First-principles data

At the an independent-particle absorption spectrum with spin-orbit coupling (PBE, with HSE06's shift) level, Cs2UO4 [I4/mmm] (gap: HSE06, wavelength: 589, thickness: 500) shows a calculated SOC-included offset of the absorption edge above Eg of 0.56 eV, a polarization anisotropy of the absorption onset with spin-orbit coupling of 0.46 eV, a linear absorption coefficient at a wavelength of 589 nm including spin-orbit effects of 0.00 per μm, a maximum theoretical photovoltaic efficiency of a 500 nm thick absorber layer including spin-orbit coupling of 0.5 %, a refractive index at 589 nm including spin-orbit coupling of 1.99 and a birefringence at 589 nm with SOC of 0.008.

At the an independent-particle absorption spectrum with spin-orbit coupling (PBE, with HSE06's shift) level, chalcopyrite AgAlTe2 (gap: HSE06, wavelength: 589, thickness: 500) shows a calculated SOC-included offset of the absorption edge above Eg of 0.10 eV, a polarization anisotropy of the absorption onset with spin-orbit coupling of 0.13 eV, a linear absorption coefficient at a wavelength of 589 nm including spin-orbit effects of 1.39 per μm, a maximum theoretical photovoltaic efficiency of a 500 nm thick absorber layer including spin-orbit coupling of 20.5 %, a refractive index at 589 nm including spin-orbit coupling of 3.19 and a birefringence at 589 nm with SOC of 0.032.

At the an independent-particle absorption spectrum with spin-orbit coupling (PBE, with HSE06's shift) level, Hg4SeS3 [Pm] (gap: HSE06, wavelength: 589, thickness: 500) shows a calculated SOC-included offset of the absorption edge above Eg of 0.63 eV, a polarization anisotropy of the absorption onset with spin-orbit coupling of 0.13 eV, a linear absorption coefficient at a wavelength of 589 nm including spin-orbit effects of 0.00 per μm, a maximum theoretical photovoltaic efficiency of a 500 nm thick absorber layer including spin-orbit coupling of 5.9 %, a refractive index at 589 nm including spin-orbit coupling of 2.94 and a birefringence at 589 nm with SOC of 0.567.

At the an independent-particle absorption spectrum with spin-orbit coupling (PBE, with HSE06's shift) level, Sc3RhO6 [R-3] (gap: HSE06, wavelength: 589, thickness: 500) shows a calculated SOC-included offset of the absorption edge above Eg of 0.12 eV, a polarization anisotropy of the absorption onset with spin-orbit coupling of 0.03 eV, a linear absorption coefficient at a wavelength of 589 nm including spin-orbit effects of 0.00 per μm, a maximum theoretical photovoltaic efficiency of a 500 nm thick absorber layer including spin-orbit coupling of 0.0 %, a refractive index at 589 nm including spin-orbit coupling of 2.24 and a birefringence at 589 nm with SOC of 0.012.

At the an independent-particle absorption spectrum with spin-orbit coupling (PBE, with HSE06's shift) level, Rb2AgIrCl6 [Fm-3m] (gap: HSE06, wavelength: 589, thickness: 500) shows a calculated SOC-included offset of the absorption edge above Eg of 0.67 eV, a polarization anisotropy of the absorption onset with spin-orbit coupling of 0.00 eV, a linear absorption coefficient at a wavelength of 589 nm including spin-orbit effects of 0.01 per μm, a maximum theoretical photovoltaic efficiency of a 500 nm thick absorber layer including spin-orbit coupling of 7.8 %, a refractive index at 589 nm including spin-orbit coupling of 2.16 and a birefringence at 589 nm with SOC of 0.000.